Computed values

crystal	space group	case	method	lowest zone-centre optic mode frequency (negative when imaginary) [cm-1]
Al<sub>2</sub>In<sub>3</sub>P<sub>2</sub>Sb<sub>3</sub>	R3m, #160	-1.5% biaxial strain in the (0001) plane	DFT (PBEsol)	27.75